Computed values

| Crystal | Functional | Valence offset (film less substrate) [eV] | Conduction offset (film less substrate) [eV] |
|---|---|---|---|
| cubic MgO(100) grown on hexagonal BN(0001) | r2SCAN+rVV10 with HSE06 band edges | 0.403 | 1.58 |